BiAlSe (#11), +1.2% uniaxial strain along [010]; rVV10; lowest optical phonon at the zone centre (negative if imaginary) 45.36 cm⁻¹
Ni2B (#140), +2% biaxial strain in the (001) plane, other dimensions held; PET-MAD-S 1.6 (machine-learned potential); lowest optical phonon at the zone centre (negative if imaginary) 121.9 cm⁻¹
SnAuAg4 (#5), -2.4% uniaxial strain along [001]; DFT (r2SCAN); lowest optical phonon at the zone centre (negative if imaginary) 60.80 cm⁻¹
Sn5Se4Te (#71); PET-OMat-S (machine-learned potential); lowest optical phonon at the zone centre (negative if imaginary) -48.47 cm⁻¹